oxygen vacancy near the a-ZrO2/a-SiO2 interface, 4.7 Å into the amorphous ZrO2 from interface 2, at a site bonded to 2 Zr by TASK (remark: one site in one model; shallow levels aren't counted; includes a wider rearrangement of the stack; a lower structure may be missing) => stable defect charge at EF − EV = 0, with EV that of a-ZrO2 2 e, q at EF = E_CBM of amorphous ZrO2 0.00 e